First-principles data

| compound | symmetry | system | method | remark | defect formation energy [eV] |
|---|---|---|---|---|---|
| orthorhombic SrScCuTe$_{3}$ | Cmcm | neutral copper-on-tellurium antisite ($\mathrm{Cu_{Te}}$) (3-fold site), 36-atom supercell, referenced to the pure elements | vdW-DF3-opt1 | doubtful: it includes the strain energy of another functional's geometry | 3.26 |
| monoclinic ScCu$_{4}$Ga$_{3}$O$_{8}$ | P2/m | neutral interstitial copper ($\mathrm{Cu_{i}}$), 32-atom supercell, referenced to the pure elements | BLYP | doubtful: it includes the strain energy of another functional's geometry | 4.16 |